Crystal	Space group	System	Method	Remark	Result
CuAu-I ordered InGaAs2	P-4m2	In on As's site, net spin 1 μB at charge +1 and 0 μB at charge 0	DFT-HSE06	such energies were too low in their lab check	vertical optical emission energy, conduction band to defect, charge +1 before capture 0.20 eV; E_abs for electron photoemission to the conduction band from q = 0 (vertical) 0.63 eV; Franck-Condon photoionization energy for hole release from charge +1 0.43 eV
α-quartz SiO2	P3221	interstitial F next to interstitial H, net spin 1 μB at charge -1 and 0 μB at charge -2	HISS	one charge is never the lowest (negative U); the pair isn't bound at some charges; such values missed their lab check	vertical optical emission energy, conduction band to defect, charge -1 before capture 0.18 eV; E_abs for electron photoemission to the conduction band from q = -2 (vertical) 5.15 eV; vertical emission energy for radiative hole capture at charge state -2 3.82 eV; Franck-Condon photoionization energy for hole release from charge -1 8.80 eV
hexagonal gallium nitride	-	Si dopant on a N site, spin-polarized, total moment 1 μB at charge state 0 and 0 μB at charge state -1	DD-r2SCAN	such values missed their lab check	vertical optical emission energy, conduction band to defect, charge 0 before capture 1.13 eV; E_abs for electron photoemission to the conduction band from q = -1 (vertical) 2.22 eV; vertical emission energy for radiative hole capture at charge state -1 1.47 eV; Franck-Condon photoionization energy for hole release from charge 0 2.56 eV
c-indium oxide	-	Cu dopant on an In site, In site type: 6 × O at mean 2.19 Å, spin polarization 2 μB at q = 0 and 1 μB at q = -1, metastable minimum used for q = 0	DD-r2SCAN	such values missed their lab check	vertical optical emission energy, conduction band to defect, charge 0 before capture 0.62 eV; E_abs for electron photoemission to the conduction band from q = -1 (vertical) 2.62 eV
monoclinic hafnium oxide	-	Cu dopant on a Hf site, spin state with total moment 2 μB for defect charge -1 and 1 μB for defect charge -2, metastable form of the defect at charge -2	DFT-HSE06	the spin is unsure; the host also self-traps holes; such energies were too low in their lab check	vertical emission energy for radiative hole capture at charge state -2 0.80 eV; Franck-Condon photoionization energy for hole release from charge -1 2.69 eV
monoclinic zirconia	-	Re dopant on a Zr site, spin-polarized, total moment 0 μB at charge state +3 and 1 μB at charge state +2	DFT-r2SCAN	the host also self-traps holes; such energies were too low in their lab check	vertical emission energy for radiative hole capture at charge state +2 0.19 eV; Franck-Condon photoionization energy for hole release from charge +3 1.75 eV
4H-silicon carbide	-	W interstitial, spin-polarized, total moment 0 μB at charge state +2 and 1 μB at charge state +1	DFT-HSE06	such energies were too low in their lab check	vertical optical emission energy, conduction band to defect, charge +2 before capture 1.47 eV; E_abs for electron photoemission to the conduction band from q = +1 (vertical) 2.36 eV; vertical emission energy for radiative hole capture at charge state +1 0.78 eV; Franck-Condon photoionization energy for hole release from charge +2 1.67 eV
wurtzite zinc oxide	P63mc, No. 186	vacant Zn site, spin-polarized, total moment 1 μB at charge state -1 and 0 μB at charge state -2	DFT-r2SCAN	such energies were too low in their lab check	vertical optical emission energy, conduction band to defect, charge -1 before capture 0.41 eV; E_abs for electron photoemission to the conduction band from q = -2 (vertical) 0.93 eV; vertical emission energy for radiative hole capture at charge state -2 0.33 eV; Franck-Condon photoionization energy for hole release from charge -1 0.85 eV
beta-silicon nitride	-	Pt dopant on a Si site, spin-polarized, total moment 0 μB at charge state -2 and 1 μB at charge state -3	DFT-r2SCAN	the spin is unsure; such energies were too low in their lab check	vertical optical emission energy, conduction band to defect, charge -2 before capture 0.76 eV; E_abs for electron photoemission to the conduction band from q = -3 (vertical) 3.07 eV; vertical emission energy for radiative hole capture at charge state -3 1.92 eV; Franck-Condon photoionization energy for hole release from charge -2 4.22 eV
α-alumina	-	vacant Al site, spin state with total moment 2 μB for defect charge +1 and 3 μB for defect charge 0, metastable form of the defect at charge 0	DFT-r2SCAN	the spin is unsure; a lower electronic state was found; one charge would lose its carrier to a band; such energies were too low in their lab check	vertical optical emission energy, conduction band to defect, charge +1 before capture 2.84 eV; Franck-Condon photoionization energy for hole release from charge +1 4.31 eV
zincblende SiGe	-	defect pair of a F interstitial and a vacant Si site, chemically ordered alloy, total spin moment of 0 μ_B in the +1 charge state and 1 μ_B in the 0 charge state	DD-r2SCAN	the same atoms are lower as another defect; such values missed their lab check	vertical optical emission energy, conduction band to defect, charge +1 before capture 0.69 eV; E_abs for electron photoemission to the conduction band from q = 0 (vertical) 1.00 eV; vertical emission energy for radiative hole capture at charge state 0 0.10 eV; Franck-Condon photoionization energy for hole release from charge +1 0.41 eV
silicon-I	-	Ge interstitial, spin state with total moment 1 μB for defect charge +1 and 0 μB for defect charge 0, metastable form of the defect at charge 0	HISS	one charge is never the lowest (negative U); such values missed their lab check	vertical optical emission energy, conduction band to defect, charge +1 before capture 0.15 eV; E_abs for electron photoemission to the conduction band from q = 0 (vertical) 0.90 eV; vertical emission energy for radiative hole capture at charge state 0 0.52 eV; Franck-Condon photoionization energy for hole release from charge +1 1.27 eV
monoclinic IGZO	P2/m, No. 10	Co dopant on a Ga site, ordered-cation model, N↑ − N↓ equivalent to 3 μB at q = +1 and 4 μB at q = 0	HISS	the spin is unsure; a lower electronic state was found; such values missed their lab check	vertical optical emission energy, conduction band to defect, charge +1 before capture 2.35 eV; Franck-Condon photoionization energy for hole release from charge +1 1.69 eV
diamond (carbon)	-	vacancy, spin state with total moment 2 μB for defect charge 0 and 3 μB for defect charge -1, metastable form of the defect at charge 0	DFT-HSE06	such energies were too low in their lab check	vertical optical emission energy, conduction band to defect, charge 0 before capture 3.06 eV; E_abs for electron photoemission to the conduction band from q = -1 (vertical) 3.27 eV; vertical emission energy for radiative hole capture at charge state -1 2.02 eV; Franck-Condon photoionization energy for hole release from charge 0 2.24 eV
tetragonal hafnium silicate	I41/amd, No. 141	vacant Hf site, spin state with total moment 2 μB for defect charge +2 and 1 μB for defect charge +1, metastable form of the defect at charge +1	DFT-HSE06	such energies were too low in their lab check	vertical optical emission energy, conduction band to defect, charge +2 before capture 5.23 eV; Franck-Condon photoionization energy for hole release from charge +2 2.01 eV
wurtzite AlN	P63mc	C on N's site, net spin 1 μB at charge +4 and 0 μB at charge +3	HISS	it has rearranged away from the named sites; one charge is never the lowest (negative U); an unsure charge correction; such values missed their lab check	vertical optical emission energy, conduction band to defect, charge +4 before capture 4.33 eV; Franck-Condon photoionization energy for hole release from charge +4 2.29 eV
monoclinic HZO	Pc, No. 7	Mg dopant on a Hf site, spin state with total moment 1 μB for defect charge +1 and 0 μB for defect charge 0, metastable form of the defect at charge 0	DFT-r2SCAN	the same atoms are lower as another defect; such energies were too low in their lab check	vertical optical emission energy, conduction band to defect, charge +1 before capture 3.07 eV
beta-gallium oxide	-	Tc dopant on a Ga site, Ga site with 6 O ligands, mean bond length 2.00 Å, net spin moment 3 μB when the charge is +1 and 2 μB when it is 0	HISS	such values missed their lab check	vertical optical emission energy, conduction band to defect, charge +1 before capture 0.43 eV; E_abs for electron photoemission to the conduction band from q = 0 (vertical) 2.29 eV
diamond-cubic germanium	-	Ag at a substitutional site, spin-polarized, total moment 0 μB at charge state +1 and 1 μB at charge state 0	DFT-HSE06	the spin is unsure; such energies were too low in their lab check	vertical optical emission energy, conduction band to defect, charge +1 before capture 0.68 eV; E_abs for electron photoemission to the conduction band from q = 0 (vertical) 0.76 eV; Franck-Condon photoionization energy for hole release from charge +1 0.11 eV
zinc-blende GaAs	F-43m	vacancy of Ga, net spin 1 μB at charge -2 and 0 μB at charge -3	HISS	such values missed their lab check	vertical optical emission energy, conduction band to defect, charge -2 before capture 0.42 eV; E_abs for electron photoemission to the conduction band from q = -3 (vertical) 1.03 eV; vertical emission energy for radiative hole capture at charge state -3 0.69 eV; Franck-Condon photoionization energy for hole release from charge -2 1.29 eV